Calculations on intermetallic Fe₃Co₂Pt (#164) with EAM (force field) (remark: without LO-TO splitting) yield a highest Γ-point phonon frequency of 294 cm⁻¹.
Calculations on Cd1 Cl1 H1 O1 (#186) (-1.2% axial strain in the [112̄0] direction) with PBE (remark: without LO-TO splitting) yield a highest Γ-point phonon frequency of 3647 cm⁻¹.
With SevenNet-l3i5 (machine-learned potential), we obtain for δ-TiH₂ (remark: without LO-TO splitting) a highest Γ-point phonon frequency of 1257 cm⁻¹.
Calculations on a two-dimensional structure of S1 Se1 Ti1 (constrained to the ZrSSe lattice) with SevenNet-0 (machine-learned potential) (remark: without LO-TO splitting) yield a highest Γ-point phonon frequency of 299 cm⁻¹.